Calculations on the etch step (*Ge)2SiF2 + HF(g) → (*Ge)SiF3 + *GeH (HF breaking the Si-Ge back bond; once the site has reacted with 1 F2) on Si0.5Ge0.5(100)(2×1) with one F per dimer atom (site with one Si atom initially bonded to two F (1.58, 1.59 Å) and two Ge (2.37, 2.37 Å), 1.22 nm² surface cell) with HSE06-D3(BJ)//r2SCAN+rVV10 with a ωB97M-V cluster correction (remark: r2SCAN+rVV10 missed its lab check on barriers; one random arrangement of the alloy) yield an E(TS) − E(adsorbed state) of 1.60 eV, an E_TS − E_separated reactants of 1.15 eV and a reverse reaction barrier of 2.22 eV.

With optB88-vdW//r2SCAN+rVV10, we obtain for the reaction OH* + Hacac → acac* + H2O (Hacac = acetylacetone (enol)) on wz-CoO(0001) with 5.7 bridging OH nm⁻², as a model of the native oxide on cobalt (A = 1.40 nm² per cell) (remark: r2SCAN+rVV10 missed its lab check on barriers; this method nearly closes the oxide's gap) a surface reaction barrier starting from the adsorbed state of 0.14 eV and an energy of the transition state with respect to the separated reactants of -0.66 eV.

With rev-vdW-DF2//r2SCAN+rVV10, we obtain for the reaction O-H* + RuCpEt(CO)2 → O-Ru(C5H5)(CO)2* + C2H6 (first ligand exchange) on α-cristobalite SiO2(101) with 4.9 single silanols per nm² (1.63 nm² cell) (remark: r2SCAN+rVV10 missed its lab check on barriers) a barrier height referenced to the adsorbed state of 1.22 eV, an E_TS − E(separated reactants) of 0.61 eV, a barrier for the back reaction of the adsorbed products of 1.40 eV and an E_a,overall incl. desorption (largest energy increase from any state to a later one) of 1.22 eV.

With RPBE//r2SCAN+rVV10, we obtain for the reaction N (adatom) + Si (top layer) → N (top layer) + Si (adatom) (an adatom's exchange into the top layer) on clean strained Si(001)-(2×1), ε_∥ = −1.5% (A = 2.29 nm² per surface cell) (remark: not checked against measurements) an energy barrier of 0.85 eV, an E_a,rev of 0.46 eV and an energetic span δE, max(E_j − E_i) with state j after state i of 0.92 eV.

With r2SCAN+rVV10, we obtain for the reaction C6H9* + H2 → hexyne + H* at a full inhibitor layer of 3-hexyne (bound by hexyne → C6H9* + ½ H2; 2.8 per nm²) on clean (100)-oriented TiN surface (A = 1.78 nm² per cell) (remark: this method missed its lab check on layers' densities and losses) a surface reaction barrier starting from the adsorbed state of 0.69 eV, an energy of the transition state with respect to the separated reactants of 0.47 eV, a ΔE_rxn (separated reactants → adsorbed products) of 0.00 eV, an overall reaction energy, separated reactants to separated products of 0.72 eV and an energy cost of desorbing the volatile by-product of 0.72 eV.

Calculations on the etch step (*Si)2(*SiH)Si(OH) + H2O(g) + NH3(g) → (*Si)(*SiH)Si(OH)2 + *SiH + NH3(g) (H2O breaking the Si-Si back bond, with NH3 as the proton's relay) on (2×1) Si(100) with one hydrogen atom chemisorbed on each atom of the surface dimers (simulation cell of 1.18 nm²) with HSE06-D3(BJ)//r2SCAN+rVV10 (remark: r2SCAN+rVV10 missed its lab check on barriers; a higher saddle may lie on the way; the saddle covers only a later part of the step) yield an E_act (adsorbed reactants → TS) of 1.58 eV and an energy of the transition state with respect to the infinitely separated reactants of 0.54 eV.

With r2SCAN+rVV10, we obtain for the etch step *TiF2 + HCl(g) → *TiF2-Cl + H (on 1 O) (HCl splitting its H-Cl bond) on (110)-oriented rutile TiO2 whose fluorinated surface holds 5.2 terminal and 5.2 bridging F ligands per square nanometre (Ti–O = 1.86/1.90/1.90/2.02 Å and Ti–F = 1.97/1.97 Å for one Ti of the site before the step, 1.15 nm² supercell) (remark: not checked against measurements; a lower path may exist; a surface atom is also pulled from its site; sensitive to the slab's thickness; the surface is metastable, as it has a lower form) an E(TS) − E(adsorbed state) of 1.35 eV, an E_TS − E_separated reactants of 1.13 eV, a reverse reaction barrier of 0.38 eV and a highest overall barrier between any state and a later state on the energy profile of 1.35 eV.

With rev-vdW-DF2//r2SCAN+rVV10, we obtain for the etch step HF(g) → F (on 2 Cu) + H (on 3 Cu) (HF breaking its H-F bond) on clean (110) surface of copper (surface area of 1.08 nm² per cell) (remark: not checked against measurements) an E(TS) − E(adsorbed state) of 0.43 eV, an E_TS − E_separated reactants of 0.21 eV and a reverse reaction barrier of 0.83 eV.

With RPBE//r2SCAN+rVV10, we obtain for the reaction SiH4(g) → SiH3* + H* (dissociative adsorption; SiH3 goes to the P atom and H to the Ge atom) at the two atoms of one dimer (bare Ge and bare P) on clean Ge(001)-2x1 (A = 2.56 nm² per surface cell) (remark: r2SCAN+rVV10 missed its lab check on barriers) a barrier height referenced to the adsorbed state of 0.41 eV, an E_TS − E(separated reactants) of 0.54 eV, an E_a,rev of 1.29 eV and an energetic span δE, max(E_j − E_i) with state j after state i of 0.54 eV.

Calculations on the reaction aniline → NHPh* + H* (dissociative adsorption) on bare Mo(110) (1.12 nm² cell) with r2SCAN+rVV10 (remark: this method missed its lab check on barriers) yield a barrier height referenced to the adsorbed state of 0.92 eV, an E_TS − E(separated reactants) of -2.55 eV and an E_a,rev of 0.97 eV.

Calculations on the ligand transfer F* + SiHCl(CH3)2 → Cl* + SiHF(CH3)2, which hands Cl to a top Mg atom (originally bonded to 5 F) on (110) MgF2 (surface area of 1.58 nm² per cell) with r2SCAN+rVV10 (remark: this method missed its lab check on barriers) yield an E(TS) − E(adsorbed state) of 0.85 eV, an E_TS − E_separated reactants of -0.16 eV and an E_TS − E_products(ads) of 0.46 eV.

Calculations on the reaction Ga(C2H5)3(g) + H* → Ga(C2H5)2* + C2H6(g) (exchange with a surface group; the molecule's C atom bonds to the surface group's H atom, and the rest of the molecule stays on the surface) at a surface P atom on H-covered InP(001)-2×2 (one H per dimer, 1.39 nm² cell) with HSE06-D3(BJ)//r2SCAN+rVV10 (remark: not checked against measurements) yield a barrier height referenced to the adsorbed state of 0.95 eV, an E_TS − E(separated reactants) of -0.51 eV and a barrier for the back reaction of the adsorbed products of 1.17 eV.